First-principles data

O vacancy with added N near the interface of HfO2/SiO2 on Si0.75Ge0.25(001) strained to Si, 0.1 Å into the amorphous SiO2 from interface 1, the upper (001) face of Si0.75Ge0.25 against SiO2 by r2SCAN (remark: one site in one model; not checked against measurements) → E$_{b}$(N) at constant q = 0 (vs. free N atom, E$_{b}$ > 0 means bound) 5.50 eV, E$_{b}$(N) at constant q = -1 (vs. free N atom, E$_{b}$ > 0 means bound) 7.89 eV, binding energy with respect to free atomic nitrogen (positive if favorable) for a Fermi level at the Si$_{0.75}$Ge$_{0.25}$ valence band edge 5.50 eV, BE w.r.t. free N atom (positive = bound, midgap E$_{F}$ in Si$_{0.75}$Ge$_{0.25}$) 5.69 eV, N binding energy E$_{b}$ (free-atom reference, positive if bound, E$_{F}$ at the Si$_{0.75}$Ge$_{0.25}$ CBM) 5.97 eV
α-cristobalite SiO2(101) with 4.9 single silanols per nm², reaction O-SiMe(OMe)2* + O3 → O-Si(OMe)2(OOOMe)* (oxidant's insertion; following O-H* + SiMe(OMe)3 → O-SiMe(OMe)2* + MeOH; the grafted Si is bonded to one O of the surface), 1.63 nm² cell by r²SCAN+rVV10 → zero-point vibrational contribution to ΔE$_{ads}$ in the pre-reaction state 0.03 eV
Si (Fd-3m), cleavage through a sheet of interstitial Fe in the (111) plane, 1.95 Fe per nm² or 1 per 4 primitive cells of the plane, neutral cell, cut between atomic planes 2.36 Å apart, with Fe in the crystal before cleaving by r2SCAN → Bader charge on Fe 0.18 e, shortest Fe-Si interatomic distance 2.378 angstrom, magnetic moment on the Fe atom 1.92 μ_B, out-of-plane expansion at the sheet 0.00 angstrom
CH$_{3}$NCH$_{2}$ on Al-terminated Ni$_{2}$Al$_{3}$(10-11) by optB88-vdW//rev-vdW-DF2 (remark: the same calculation in rev-vdW-DF2 missed its lab check on binding energies) → ΔG$_{ads}$ (harmonic approximation, 200 °C, 10 Pa) -1.23 eV, ΔG$_{ads}$ (harmonic approximation, 300 °C, 10 Pa) -0.95 eV, ΔG$_{ads}$ (harmonic approximation, 400 °C, 10 Pa) -0.67 eV
β-Si3N4(0001) with 6.0 NH2 and 6.0 NH per nm², reaction N-SiBr3* + NH3 → N-SiBr2(NH2)* + HBr (co-reactant's ligand exchange; following N-H* + SiBr4 → N-SiBr3* + HBr; the grafted Si is bonded to one NH of the surface), 1.50 nm² cell by rev-vdW-DF2//r²SCAN+rVV10 (remark: r2SCAN+rVV10 missed its lab check on barriers) → barrier height ΔE‡ referenced to the adsorbed reactant state 0.55 eV, E$_{TS}$ relative to the separated reactants 0.16 eV, reverse barrier from an intermediate 0.42 eV, effective activation barrier E$_{eff}$ (maximum height of any state above any preceding state, desorption included) 0.68 eV
amorphous Al$_{2}$O$_{3}$ film on a monolayer of WSe$_{2}$, O atom (bonded to 1 H at 0.97 Å and 2 Al at 1.78 to 2.04 Å; 0.0 Å from the defect's centre; 1.7 Å into the amorphous Al2O3 from the interface) at an O dangling bond (backed by one Al) (charge -1; 1.7 Å into the amorphous Al2O3 from the interface) in a stack by HSE06 ΔSCF on HSE06+D3(BJ) geometries (remark: atoms' shifts narrowly missed their lab check; one small model of the interface; includes a wider rearrangement of the stack; a bond of the stack has broken; the defect has rebonded away from its first site) → E$_{B}$ − ⟨E$_{B}$⟩ for O 1s (average taken inside the amorphous Al$_{2}$O$_{3}$ without the defect) 0.02 eV
4H-SiC, S incorporated on the C sublattice paired with vanadium incorporated on the Si sublattice, 4H polytype, charge +2, spin 1/2, on the quasi-cubic site of C and the quasi-cubic site of Si, about Cs symmetry, nucleus: C with 4 Si at 1.86 to 1.89 Å, 4.01 Å from the atom with the most spin, mean of 2 alike by DD-PBE0 on HSE06 geometries → A$_{iso}$(¹³C) 7.53 MHz, ¹³C anisotropic hyperfine parameter b (A∥ = a + 2b) 1.08 MHz, ∫(ρ↑ − ρ↓) dV over the atom's Voronoi cell 0.009 electrons
the second transition state in the aqueous oxidation of the Si-H bond of Si(SiH3)2(OH)-H (a cluster model of silicon) by H2SO5, 3 further explicit waters, etchant at 1 mol/L, its parts already together, multistep oxidation; at this point: H-O forms, Si-H breaks, O-O breaks and 2 H transfers by ωB97M-V/SMD//B3LYP-D4 → Wiberg index of the scissile Si–H bond to the leaving group 0.61, charge of the central Si in Knizia's intrinsic atomic orbital scheme 0.76 e, leaving H atom charge (IAO) -0.17 e
polar orthorhombic (Pca21) HfO2 with Sc on 6.25% of the cation sites and V on 6.25% of the cation sites, stress-free, one quasi-random Hf28Sc2V2O64 cell, single domain, axis 1 the long one and 3 along the polarization as counted from fluorite by r²SCAN+rVV10 → clamped-ion piezoelectric stress constant e33 0.60 C/m2, piezoelectric tensor component e33, internal-displacement contribution -3.07 C/m2, clamped-ion elastic constant C33 455 GPa
ordered Ga$_{0.75}$Al$_{0.25}$P (P-43m), Li incorporated on the Al sublattice, an ordered alloy by DD-RSH-CAM (remark: a charge may not be stable; a further charge may be stable) → highest stable charge state 4 e
amorphous indium gallium zinc oxide with an atomic ratio of In:Ga:Zn = 3:2:1, O atom (bonded to 2 In, 1 Ga and 1 Zn; to 1 In, 1 Ga and 1 Zn without the defect; 3.86 Å from the defect) at an O vacancy (charge +2; the missing O was bonded to 1 In, 1 Ga and 1 Zn; nearest metals In at 2.2 Å, Ga at 2.5 Å, Zn at 2.7 Å, Zn at 2.7 Å and In at 3.5 Å) by LAK on r²SCAN geometries (remark: such values missed their lab check; a learned potential made the glass) → oxygen-17 quadrupolar coupling C_Q -3.66 MHz
antipolar Pbca-Hf$_{0.5}$Zr$_{0.5}$O$_{2}$ with 6.25% of the host cations replaced by calcium and 3.12% of the oxygen sites left vacant to compensate, clamped to the polar phase's (111) plane at 0% biaxial strain, in its own lowest orientation, one quasi-random Hf15Zr15Ca2O62 cell by r²SCAN+rVV10 (remark: not checked against measurements) → min(a$_{pc}$, b$_{pc}$, c$_{pc}$) 5.022 angstrom, second-longest pseudocubic lattice parameter 5.107 angstrom, longest pseudocubic lattice parameter 5.259 angstrom
rutile GeO$_{2}$ (P4$_{2}$/mnm), O vacancy, net spin 0 μB at charge +2 and 1 μB at charge +1 by HISS (remark: one charge is never the lowest (negative U); from an extrapolated curve; such values missed their lab check) → structural relaxation energy of the q = +1 state from the atomic positions of the q = +2 state 1.39 eV, dimensionless Huang–Rhys coupling constant S for the defect relaxing in charge state +1 from its charge +2 geometry 27
zircon-type HfSiO$_{4}$, Co incorporated on the Hf sublattice, net spin 4 μB at charge -1 and 3 μB at charge -2 by r2SCAN (remark: this method missed its lab check) → double acceptor level (2-/1-) above E$_{v}$ 2.14 eV, double acceptor level (2-/1-) below E$_{c}$ 3.86 eV
HfO$_{2}$(-111) (monoclinic, clean surface), C atom (in C12H10Co2O6; bonded to 3 C and Co) of reacted dicobalt hexacarbonyl tert-butylacetylene (rearranged), coverage 0.76 per nm² by HSE06 ΔSCF on r²SCAN+rVV10 geometries (remark: not checked against measurements; other products may be lower; less sure, as electrons probably drifted into a level that the hole pulls down) → core-level C 1s binding-energy shift (relative to C bonded to 2 C and 2 Co in gaseous CCTBA) 0.17 eV
rearranged form of hydroxylated hexagonal La2O3(0001), with OH, after replacing 2.5 OH per nm² by Cl, reaction OH(surface) + 1/2 Cl2(g) → Cl(surface) + 1/2 O2(g) + 1/2 H2(g), 1.20 nm² cell by rev-vdW-DF2//r²SCAN+rVV10 (remark: not checked against measurements; a rebuilt layer, which a real surface needn't reach) → average reaction energy from zero to this coverage 0.48 eV
gaseous Mo(OOH)Cl3 by ωB97M-V//ωB97X-D3(BJ) → GS spin multiplicity 3
InGaZnO4 (P2/m), F on O's site next to W on In's site, with its cations ordered, on the In site with 6 O neighbours at a mean 2.19 Å and the O site with 1 Ga + 3 In neighbours at a mean 2.15 Å, net spin 1 μB at charge +3 and 2 μB at charge +2 by r²SCAN + one-dimensional multiphonon theory with HSE06 coupling (remark: the pair isn't bound at some charges; the repulsion is overstated; such values missed their lab check badly, and real capture can be far faster) → hole capture cross-section σ$_{p}$ at 300 K via direct multiphonon emission, defect charge q = +2 before capture 2.9e-24 cm²
ZrO$_{2}$(001) (monoclinic, clean surface), surface Zr atom (bonded to 4 O, and to Cl of the adsorbate; 0.9 Å below the adsorbate-free surface's top heavy atom) beside reacted SiMe3Cl (split into C3H9Si (on O) and Cl (on Zr)), coverage 0.93 per nm² by r²SCAN ΔSCF on r²SCAN+rVV10 geometries (remark: its lab check passed, but had no case like this; the surface is metastable, as it has a lower form; its calibration, in a metal, may not carry over; other products may be lower; less sure for a transition metal in a compound) → Zr 3d5/2 core-level binding energy (CLBE, from the surface's pre-adsorption vacuum level, aligned to one measured peak) 187.19 eV
Ru (P63/mmc), cleavage through a sheet of Rh on Ru sites in the (0001) plane, 3.95 Rh per nm² or 1 per 4 primitive cells of the plane, neutral cell, cut between atomic planes 2.13 Å apart by r²SCAN+rVV10 on r²SCAN geometries (remark: the same calculation in r2SCAN missed its lab check) → change in relaxed cleavage energy per rhodium atom (energy of segregation from the crystal to the cleaved surface, negative means embrittlement) -0.33 eV, relative change in relaxed cleavage energy compared with the pristine crystal -3.2 %
amorphous indium gallium oxide with an atomic In:Ga ratio of 3:1, O atom (neighbours Ga at 1.95 Å (which has 6 O), In at 2.00 Å (4 O), In at 2.08 Å (5 O)), defect-free, quenched sample 5, 1 eV broadening, energy scale calibrated to ZnO's measured peak by r²SCAN with half a core hole (remark: not checked against measurements; a learned potential made the glass) → O K-edge XAS peak cross-section (1st of 5 peaks) 0.67 Mb, σ$_{abs}$ at O K-edge peak 2 of 5 0.88 Mb, O K-edge XAS peak height (absolute cross section, 3rd of 5 peaks) 0.75 Mb, σ$_{peak}$ (O K-edge, peak 4 of 5) 0.78 Mb, σ$_{peak}$ (O K-edge, peak 5 of 5) 0.53 Mb
wurtzite GaN (P63mc), Fe on Ga's site next to a vacancy of N, net spin 5 μB at charge +1 and 4 μB at charge 0 by DD-r²SCAN + one-dimensional multiphonon theory with HSE06 coupling (remark: other routes probably dominate; such values missed their lab check badly, and real capture can be far faster) → hole capture cross-section σ$_{p}$ at 300 K via direct multiphonon emission, defect charge q = 0 before capture 1.4e-23 cm²
initially clean TiN(100) after adsorption of 2.8 I atoms per nm², 0.71 nm² cell by r²SCAN+rVV10 → average Bader charge, before surface modification, on surface Ti atoms that receive 1 added I 1.84 e, mean net atomic charge (Bader) after modification, surface Ti with 1 added I neighbors 1.90 e, mean Ti–N back-bond length before modification, for back bonds that stay intact, surface Ti bonded to 1 of the added I 2.092 angstrom, mean Ti–N back-bond length after modification, intact back bonds of surface Ti bonded to 1 added I 2.142 angstrom
gaseous Fe(acac)3, name: tris(acetylacetonato)iron by ωB97M-V//ωB97X-D3(BJ) → adiabatic electron affinity EA_ad 1.98 eV